CdBa2AsP (Cmc21) (gap: own, wavelength: 589, thickness: 500) was studied in r2SCAN with independent particles and HSEsol's gap, at long wavelengths, where its zero-frequency IPA refractive index n(0) equals 3.04 and its IPA birefringence Δn(0) in the static limit equals 0.036.

Within r2SCAN with independent particles and HSE06's gap, at long wavelengths, Ga2Ca3O6 (P21) (gap: HSE06, wavelength: 205, thickness: 500) is found to have a zero-frequency IPA refractive index n(0) of 1.72 and an IPA birefringence Δn(0) in the static limit of 0.040.

Experimentally, Ta2O5 (phase not stated) has a refractive index of 2.27 (at 488 nm). Within r2SCAN with independent particles and HSE06's gap, at long wavelengths, tantala (Ta2O5) (Pmmn) (gap: HSE06, wavelength: 589, thickness: 500) is found to have a zero-frequency IPA refractive index n(0) of 2.07 and an IPA birefringence Δn(0) in the static limit of 0.246.

Within r2SCAN+U with independent particles and HSE06's gap, at long wavelengths, CrVO4-type TiPO4 (Cmcm) (gap: HSE06, wavelength: 193, thickness: 500) is found to have a zero-frequency IPA refractive index n(0) of 1.81 and an IPA birefringence Δn(0) in the static limit of 0.124.

V4Ni2O9 (Cc) (gap: HSE06, wavelength: 589, thickness: 50) was studied in r2SCAN+U with independent particles and HSE06's gap, at long wavelengths, where its zero-frequency IPA refractive index n(0) equals 2.81 and its IPA birefringence Δn(0) in the static limit equals 0.054.

Within r2SCAN+U with independent particles and HSE06's gap, at long wavelengths, SrV2O5 (Pmmn) (gap: HSE06, wavelength: 319, thickness: 500) is found to have a zero-frequency IPA refractive index n(0) of 1.98 and an IPA birefringence Δn(0) in the static limit of 0.142.

Within r2SCAN with independent particles and HSE06's gap, at long wavelengths, Cd3SrO4 (Cmmm) (gap: HSE06, wavelength: 589, thickness: 500) is found to have a zero-frequency IPA refractive index n(0) of 2.167 and an IPA birefringence Δn(0) in the static limit of 0.014.